Computed values

Q: What does HSE03 give for AgNi2AlO4 (I-42m) (+2.4% biaxial strain in the (110) plane)?
A: The calculated band-gap energy is 1.8 eV.

Q: What does SG4 give for Zr3Ga (Pm-3n) (on the lattice of Ti3Ga)?
A: The calculated band-gap energy is 0.0 eV.

Q: What does sX-LDA give for Sn5Ge4Pb3 (P3m1)?
A: The calculated band-gap energy is 0.0 eV.

Task: estimate the AM05 result for HfTiN2 (I41/amd).
Answer: calculated band-gap energy 0.0 eV

Task: estimate the HSE06 result for AgSc2AsSe2 (No. 119) (uniaxial [100] strain of +2%).
Answer: calculated band-gap energy 1.9 eV

Task: estimate the HSE12s result for Au2Sb (No. 194).
Answer: calculated band-gap energy 0.0 eV

Q: What does PBEsol give for HfNbMo2 (Pm)?
A: The calculated band-gap energy is 0.0 eV.

Task: estimate the optB86b-vdW result for LaZrN2 (R-3m) (on the lattice of YZrN2).
Answer: calculated band-gap energy 0.0 eV